DFT results

Compound & Space group & Case & Method & Remark & Result \\
\hline
Cu2Ga4S6IBr & P1 & at 1.5 GPa & HSE & - & calculated smallest direct gap 2.318 eV \\
tetragonal Al5Cu4Mn & P4/mmm, No. 123 & - & r²SCAN & doubtful & density of states within about 0.2 eV of the Fermi level 0.269 states/eV per atom \\
orthorhombic In2B2N3As & Imm2, No. 44 & - & r2SCAN+rVV10 & - & volume 13.2 Å³ per atom \\
GeSiC3 & R3m & - & rMS-RPBEl & - & calculated band gap 0.00 eV \\
tetragonal CSe2 & P42/mnm, No. 136 & +0.75% shear strain between [110] and [001] & PBEsol+D3 & - & mean electron effective mass 0.82 electron masses \\
Au2InGa4 & C2/m & - & PET-MAD-S 1.6 (machine-learned potential) & - & lowest optical phonon at the zone centre (negative if imaginary) 25.24 cm⁻¹ \\
palmierite-type Ba3Nb2O8 & R-3m & +1% biaxial strain in the (0001) plane & GGA-PBEsol & - & hole mass (harmonic mean over directions) 1.609 m_e; energy relative to the unstrained cell 0.731 meV/atom; mean in-plane stress, positive in tension 0.921 GPa \\
Mg2Zn2SSe2Te & Amm2 & - & HSE & - & calculated band gap 1.94 eV \\
tetragonal SnGa3Ag2Sc6 & I4mm, No. 107 & - & MACE-MPA-0 (machine-learned potential) & - & volume 20.0 Å³ per atom \\
Ni5Cu3 & Cmmm & - & r²SCAN & - & density of states within about 0.2 eV of the Fermi level 0.869 states/eV per atom; spin polarisation near the Fermi level -64.06 %; shear modulus (Hill average) 78.06 GPa; Young's modulus (Hill average) 206.8 GPa; largest spin moment on one atom 0.701 μB; Poisson's ratio (Hill average) 0.325 \\
orthorhombic In2Al3As3Bi2 & Imm2, No. 44 & - & PET-MAD-S 1.6 (machine-learned potential) & without LO-TO splitting & highest zone-center phonon frequency 348 cm⁻¹ \\
2H-MoSSe & P63mc & - & r2SCAN+rVV10 & - & shear modulus (Hill average) 34.75 GPa; Young's modulus (Hill average) 83.70 GPa; elastic constant C11 149.7 GPa; elastic constant C12 -0.60 GPa; elastic constant C13 25.99 GPa; elastic constant C33 53.75 GPa \\
orthorhombic CoAlMoTi3 & Amm2, No. 38 & - & MS-PBEl & - & net magnetic moment 0.11 μB per atom \\
Au3Sn & Fm-3m & - & GGA-PBEsol & - & volume 18.7 Å³ per atom \\
rhombohedral Mo2V3 & R-3m, No. 166 & -3% uniaxial strain along [11-20] & PET-OMat-S (machine-learned potential) & - & energy relative to the unstrained cell 4.572 meV/atom; uniaxial stress, positive in tension -3.711 GPa \\
orthorhombic HgCd5STe5 & Pmm2, No. 25 & - & r2SCAN+D3(BJ) & doubtful: it includes the strain energy of another functional's geometry & formation energy -0.50 eV per atom \\
tetragonal Mn5Fe & P4/mmm, No. 123 & - & GGA-PBEsol & doubtful & density 8.748 g/cm³; mean distance to the nearest neighbour 2.451 Å; lattice constant a 2.458 Å; lattice constant c 10.38 Å; mean distance from the Mn site to its 12 nearest neighbours 2.455 Å \\
tetragonal Sn3GaIr4La2 & P-4m2, No. 115 & - & r²SCAN & - & density 11.50 g/cm³; mean distance to the nearest neighbour 2.767 Å; lattice constant a 4.423 Å; lattice constant c 10.87 Å; mean distance from the Sn site to its first shell of neighbours 2.625 Å \\
hexagonal Na2Zn2GeSn & P-6m2, No. 187 & - & HSE & - & volume 21.2 Å³ per atom \\
CBr2OS & P21/c & - & rVV10 & doubtful & lattice constant b 10.65 Å \\
monoclinic Cu5Fe3 & P2/m, No. 10 & - & r²SCAN & - & density of states within about 0.4 eV of the Fermi level 0.836 states/eV per atom; largest spin moment on one atom 3.030 μB \\
tetragonal Ni4Pt4Ta & I4/mmm, No. 139 & - & AM05 & - & calculated band gap 0.00 eV \\
monoclinic BiSr2AsO2Te3 & Cm, No. 8 & on the lattice of Sr2BiSbO2Te3 & mTASK & - & calculated smallest direct gap 1.570 eV \\
trigonal Mo2VHfN4 & P3m1, No. 156 & - & DFT-LDA & doubtful: it includes the strain energy of another functional's geometry & formation energy -1.15 eV per atom \\
trigonal Zn5HgS5Se & P3m1, No. 156 & - & Stillinger-Weber (force field) & - & elastic constant C44 24.56 GPa; Poisson's ratio (Hill average) 0.350; longitudinal speed of sound in a polycrystal 4.878 km/s; transverse speed of sound in a polycrystal 2.343 km/s; elastic Debye temperature 283.4 K \\
cubic Mn4WHf & F-43m, No. 216 & - & PBEsol+DMFT & - & largest lasting moment of a d shell in the paramagnet 0.658 μB; largest instantaneous moment of a d shell 2.109 μB; mass enhancement of the quasiparticles 1.605 \\
rhombohedral NaBrF6 & R-3m, No. 166 & - & SevenNet-l3i5 (machine-learned potential) & - & volume 15.9 Å³ per atom \\
HfRh2P2 & P-3m1 & on the lattice of HfCo2P2 & r²SCAN & - & density of states within about 0.2 eV of the Fermi level 0.398 states/eV per atom \\
tetragonal AlCuCo2 & P4/mmm, No. 123 & - & GGA-PBEsol & - & formation energy -0.17 eV per atom \\
trigonal SnAu2Ga2 & P3m1, No. 156 & - & DFT-LDA & - & density of states within about 0.2 eV of the Fermi level 0.424 states/eV per atom \\
monoclinic ZrCu & Cm, No. 8 & -4.5% uniaxial strain along [001] & WC & - & calculated band gap 0.00 eV \\
tetragonal CrBaS2 & P4/nmm, No. 129 & spins parallel & GGA-PBEsol & - & lattice constant a 4.534 Å; lattice constant c 8.934 Å; density 4.583 g/cm³; mean distance to the nearest neighbour 2.539 Å \\